First-principles data

L12 ZnPt$_3$; r²SCAN; logarithmic mean energy of the phonons that couple: 11.2 meV; London penetration depth without defects in r2SCAN: 37 nm; coherence length without defects in r2SCAN: 326 nm; spread of the superconducting gap over the Fermi surface in r2SCAN: 77 %; product of λ and the phonons' mean square energy in r2SCAN: 91 meV²
Pt3Bi2 [R-3m]; GGA-PBEsol; logarithmic mean energy of the phonons that couple: 8.3 meV; product of λ and the phonons' mean square energy: 37 meV²
hexagonal Sn$_5$Ba [P6/mmm]; GGA-PBEsol; logarithmic mean energy of the phonons that couple: 6.9 meV; London penetration depth without defects: 41 nm; coherence length without defects: 245 nm; spread of the superconducting gap over the Fermi surface: 41 %; product of λ and the phonons' mean square energy: 61 meV²
Pd2AgHg [I4/mmm]; GGA-PBEsol; logarithmic mean energy of the phonons that couple: 11.5 meV; product of λ and the phonons' mean square energy: 17 meV²
tetragonal HfH [P4$_2$/mmc]; GGA-PBEsol; logarithmic mean energy of the phonons that couple: 12.6 meV; product of λ and the phonons' mean square energy: 290 meV²
hexagonal PdZr$_6$Sb$_2$ [P-62m]; GGA-PBEsol; logarithmic mean energy of the phonons that couple: 14.9 meV; London penetration depth without defects: 72 nm; coherence length without defects: 1892 nm; product of λ and the phonons' mean square energy: 109 meV²
tetragonal ZnZr$_2$Hf [P4/mmm]; GGA-PBEsol; logarithmic mean energy of the phonons that couple: 11.4 meV; London penetration depth without defects: 58 nm; coherence length without defects: 67 nm; spread of the superconducting gap over the Fermi surface: 25 %; product of λ and the phonons' mean square energy: 155 meV²
rhombohedral SnTh$_2$Te [R-3m]; GGA-PBEsol; logarithmic mean energy of the phonons that couple: 8.4 meV; product of λ and the phonons' mean square energy: 39 meV²
orthorhombic Rh$_3$Li [Imm2]; GGA-PBEsol; logarithmic mean energy of the phonons that couple: 19.5 meV; London penetration depth without defects: 36 nm; coherence length without defects: 1527 nm; product of λ and the phonons' mean square energy: 179 meV²; thermodynamic critical field at 0 K: 5 mT
tetragonal Ir$_2$CaSi$_2$ [I4/mmm]; r²SCAN; logarithmic mean energy of the phonons that couple: 23.2 meV; product of λ and the phonons' mean square energy in r2SCAN: 201 meV²
Th4C3N [Pm-3m]; GGA-PBEsol; logarithmic mean energy of the phonons that couple: 29.0 meV; London penetration depth without defects: 68 nm; coherence length without defects: 45 nm; spread of the superconducting gap over the Fermi surface: 26 %; product of λ and the phonons' mean square energy: 778 meV²
rhombohedral Nb$_4$BAs$_3$ [R3m]; GGA-PBEsol; logarithmic mean energy of the phonons that couple: 21.4 meV; product of λ and the phonons' mean square energy: 251 meV²
hexagonal AlMg$_2$B$_6$ [P6/mmm]; GGA-PBEsol; logarithmic mean energy of the phonons that couple: 63.0 meV; London penetration depth without defects: 36 nm; coherence length without defects: 719 nm; spread of the superconducting gap over the Fermi surface: 409 %; product of λ and the phonons' mean square energy: 2147 meV²
ThP [Fm-3m]; GGA-PBEsol; logarithmic mean energy of the phonons that couple: 16.1 meV; product of λ and the phonons' mean square energy: 147 meV²
cubic Cu$_4$PdY [F-43m]; GGA-PBEsol; logarithmic mean energy of the phonons that couple: 15.8 meV; product of λ and the phonons' mean square energy: 113 meV²
tetragonal In$_5$Hg$_6$ [P4/mmm]; GGA-PBEsol; logarithmic mean energy of the phonons that couple: 2.4 meV; London penetration depth without defects: 52 nm; coherence length without defects: 67 nm; spread of the superconducting gap over the Fermi surface: 14 %; product of λ and the phonons' mean square energy: 45 meV²